Simulation summary

crystal & space group & case & theory & remark & result \\
\hline
CrBaNaF6 & P312, trigonal & - & r²SCAN + spin-orbit coupling & - & magnetic anisotropy energy density 0.00 MJ/m³; magnetic anisotropy energy (MAE) 0.00 meV per magnetic atom \\
Li2CN2 & I4/mmm, tetragonal & at T = 300 K & r2SCAN & - & frequency ω at which the normalized cumulative κL of 100 nm grains reaches 50% 130 cm^-1; frequency ω at which the normalized cumulative κL of 100 nm grains reaches 90% 290 cm^-1 \\
IrCo & P4/mmm, tetragonal & - & r2SCAN & - & magnitude of e²qQ/h at the Ir site 230 MHz; highest ν_NQR(Ir) 115 MHz \\
Bi2AuPtSr & P21/m, monoclinic & - & r²SCAN+rVV10 & - & principal EFG component Vzz at the Pt site 14.4 ×10²¹ V/m²; EFG asymmetry parameter η at the Pt site 0.97 \\
B-Nb2O5 & - & substitutional Ta on the Nb site, at the allowed chemical potentials that minimize its formation energy & r²SCAN with HSE06 band edges & further charges may be stable & formation energy (EF = Eg/2) 0.01 eV \\
Cu2ZnSiTe3S & Cm & interstitial H & HSE06 & - & (+/−) CTL above the VBM 0.29 eV; (+/−) CTL below the CBM 0.82 eV \\
MgIr2Sn & P4/mmm & - & r2SCAN & - & principal EFG component Vzz at the Ir site -10.4 ×10²¹ V/m²; EFG asymmetry parameter η at the Ir site 0.00 \\
hexagonal In2ZnS4 & P-3m1, trigonal & p-type carriers & r²SCAN + spin-orbit coupling & The undoped crystal's own electrons and holes change the coefficient by 10 μV/K or more up to 10¹⁹ per cm³ at 600 K and up to 10²⁰ at 900 K, and the second set's often at heavier doping and lower temperature too. Those values, of which some even have their sign reversed, hang on the gap, and on giving electrons and holes the same relaxation time. r2SCAN usually makes a gap too narrow. HSE06 gives these bands a gap of 1.00 eV & 900 K Seebeck coefficient when doped to 1e+19 carriers per cubic centimeter -3 μV/K \\